Simulation summary

Task: estimate the r2SCAN+rVV10 result for As1 Mn4 Rb1 Se3 [Cm, No. 8].
Answer: largest local moment 4.21 μ_B, net magnetization 0.00 T and magnetic energy difference ΔE = E_other − EFM (lowest-energy other order) -195 meV per magnetic atom

Q: What does r2SCAN+rVV10 give for Pd1 S1 Se1 [Pc, No. 7]?
A: The mass per unit volume is 5.86 g/cm³, the E_hull (compound itself excluded from the hull) is 13 meV atom⁻¹ and the E_coh per atom is 3.72 eV per atom.

Task: estimate the DFT (PBE) result for Cu3 La3 Sb4 [I-43d, No. 220].
Answer: E_form -0.8 eV per atom

Q: What does r2SCAN meta-GGA give for Ba2 O9 Sr1 Ti3 [P63/mmc, No. 194]?
A: The mean atomic volume is 13 Å³ per atom.

Q: What does r2SCAN+rVV10 give for Al1 I4 Na1 [Pnma, No. 62]?
A: The mass per unit volume is 3.90 g/cm³ and the E_coh per atom is 2.79 eV per atom.

Q: What does r2SCAN meta-GGA give for Be1 Ir2 Si1 [Fm-3m, No. 225]?
A: The mass per unit volume is 14.80 g/cm³, the E_hull (compound itself excluded from the hull) is 63 meV atom⁻¹, the E_coh per atom is 6.36 eV per atom and the electronic DOS g(EF) is 0.27 per eV per atom.

Task: estimate the r2SCAN+rVV10 result for Na2 Sn1 Sr1 Te4 [I-42m, No. 121].
Answer: calculated direct gap Eg^dir 1.22 eV

Q: What does HSEsol give for As1 Sr1 [P-62m, No. 189]?
A: The mean atomic volume is 30 Å³ per atom.

Task: estimate the r2SCAN+U result for Fe2(PO4)(OH) [P31m].
Answer: mass per unit volume 3.93 g/cm³ and E_hull (compound itself excluded from the hull) -12 meV atom⁻¹

Q: What does DFT (PBE) give for Br4 Cs1 Sc1 [I41/a, No. 88]?
A: The mass per unit volume is 3.06 g/cm³, the E_hull (compound itself excluded from the hull) is 58 meV atom⁻¹ and the E_coh per atom is 3.49 eV per atom.

Task: estimate the r2SCAN+rVV10 result for Co1 Cs1 Mn1 S3 [C2221, No. 20].
Answer: mass per unit volume 3.83 g/cm³, E_hull (compound itself excluded from the hull) 57 meV atom⁻¹ and E_coh per atom 4.04 eV per atom

Task: estimate the HSE06 hybrid DFT result for O6 Po1 Ra2 Ti1 [R3m, No. 160].
Answer: calculated band gap 3.8 eV

Task: estimate the DFT (PBE) result for Cl6 Cs2 K1 Lu1 [Fm-3m, No. 225].
Answer: mean atomic volume 36 Å³ per atom

Task: estimate the r2SCAN meta-GGA result for Co1 Ni5 [C2/m, No. 12].
Answer: mean atomic volume 11 Å³ per atom

Task: estimate the DFT (PBE) result for In1 Na1 S2 [Fd-3m, No. 227].
Answer: E_form -0.9 eV per atom

Task: estimate the rev-vdW-DF2 result for I1 In1 O1 [Pmmn, No. 59].
Answer: net spin moment 0.0 μ_B/atom